## nickel monoaluminide (Pm-3m, cubic), free-standing 1.21 nm thick (110) film, 6 atomic layers, with 8.6 N atoms/nm² adsorbed in an ordered layer on the top face, 300 K, current along [1-10]
PBEsol on rescaled r2SCAN geometries results
remark: not checked against measurements
Sharvin conductance per unit width with EF shifted by -0.2 eV: 8.44 G₀/nm
Sharvin conductance per unit width with EF shifted by -0.1 eV: 8.10 G₀/nm
Sharvin conductance per unit width with EF shifted by +0.1 eV: 8.21 G₀/nm
Sharvin conductance per unit width with EF shifted by +0.2 eV: 7.22 G₀/nm

## Ir(SiH3)(CO)3⁻ formation through loss of neutral CO in DEA to gaseous Ir(SiH3)(CO)4
B2GP-PLYP-D3(BJ)//ωB97X-D3(BJ) results
remark: not checked against measurements
thermochemical threshold at 0 K: -0.74 eV

## amorphous Si3N4 surface with 4.3 NH2 nm⁻² and 4.3 NH nm⁻², reaction [C6H5S]* + Mo(CO)6 → [C6H5S]Mo(CO)5* + CO at a full inhibitor layer of benzenethiol (bound by PhSH + NH2* → C6H5S* + NH3; 3.4 per nm²), less one molecule per cell,, 1.16 nm² cell, gas at 10 Pa
transition-state theory on optB88-vdW//r2SCAN+rVV10 results
remark: not checked against measurements; from a constrained structure, not a true saddle; its edge-sharing tetrahedra may be unusually reactive; one patch of a glass that a learned potential made; the slab has a lower form; with estimated vibrations
log10 of the rate constant from the adsorbed state in s⁻¹ at 250 °C: -9.9

## amorphous InGaZnO4, O atom (bonded to 1 In, 1 Ga and 2 Zn; 3.68 Å from the defect) at interstitial H (charge +1; as a hydroxyl; nearest metals Zn at 2.5 Å, Zn at 2.5 Å, In at 2.6 Å, In at 2.8 Å and In at 3.1 Å)
DFT-r2SCAN results
remark: such values missed their lab check; a learned potential made the glass; includes a lasting rearrangement of the glass
¹⁷O NMR quadrupolar coupling parameter C_Q: 3.29 MHz
quadrupolar asymmetry: 0.66

## atomic oxygen adsorbed as a layer on Ru(0001), 1.02 nm² cell
harmonic free energies on rev-vdW-DF2 results
remark: rough, and ignores reactions; a lower bound, as no denser layer was counted
thermodynamic equilibrium coverage (T = 200 °C, p = 10 Pa O2): 15.7 per nm²
thermodynamic equilibrium coverage (T = 300 °C, p = 10 Pa O2): 15.7 per nm²
thermodynamic equilibrium coverage (T = 400 °C, p = 10 Pa O2): 15.7 per nm²

## α-cristobalite SiO2 (101) with silanol number αOH = 4.9 nm⁻² (single silanols), N atom (in C6H20InN3; bonded to H, 2 C and In; donating an H bond to O; one of 2 alike) of reacted In(NMe2)3 (turned into C6H20InN3 (with H2 from the slab, on O)), coverage 0.61 per nm²
HSE06 ΔSCF on r2SCAN+rVV10 geometries results
remark: not checked against measurements; other products may be lower
core-level N 1s binding-energy shift (relative to N bonded to 2 C and In in gaseous In(NMe2)3): 2.95 eV

## the reaction SiHN(C(CH3)(NCH3))(CH3)* → SiN(C(CH3)(NCH3))(CH3)* + H* on Si-terminated IrSi(011) (axes b < a < c)
rev-vdW-DF2 results
remark: not checked against measurements
reaction energy E_rxn, non-interacting separate adsorbates: -0.03 eV

## overall reaction MoO2Br2(g) + 3 CH3OH(g) → Mo(s) + 3 HCHO(g) + 2 HBr(g) + 2 H2O(g)
ωB97M(2) with measured sublimation enthalpies results
remark: the same calculation in ωB97M-V missed its lab check
reaction enthalpy ΔH at T = 298 K: 2.95 eV